Computed values

Al3V (I4/mmm), D022 structure, in tension along [100], other stresses relaxed
functional: DFT (r2SCAN)
remark: run without spin, though a magnetic state lies lower at the highest stress; past the first instability in r2SCAN
shortest V-Al distance (among the unstrained crystal's neighbours, at the highest stress): 2.65 Å
longest V-Al distance (among the unstrained crystal's neighbours, at the highest stress): 3.05 Å
shortest Al-Al distance (among the unstrained crystal's neighbours, at the highest stress): 2.77 Å
longest Al-Al distance (among the unstrained crystal's neighbours, at the highest stress): 2.94 Å